Calculated properties

a-HfO₂ with OH at 6.7 per nm², then fluorine-substituted (F for OH, 3.3 per nm²), recoil ejection of HfF2 from the surface, kick along the outward normal to the group HfF2 as a whole with ligands that it shared with its neighbours, which has 4 Hf-O and 1 F-Hf bonds to the surface and whose Hf lies 1.91 Å below the highest atom, 1.19 nm² cell at 0 K
functional: PBEsol on r²SCAN geometries
remark: not checked against measurements; a learned potential made the glass
ΔE for removal of neutral HfF₂ to infinity (all atoms frozen): 16.49 eV

Si0.5Ge0.5(100), with OH on each dimer's Si and H on its Ge, on alternate sides of the row, recoil ejection of Si(OH) from the surface, kick along the outward normal to the group Si(OH) as a whole, which has 2 Si-Si and 1 Si-Ge bonds to the surface and whose Si lies 2.18 Å below the highest atom, 1.22 nm² cell at 0 K
functional: r2SCAN
remark: not checked against measurements
ΔE for removal of neutral Si(OH) to infinity (all atoms frozen): 6.13 eV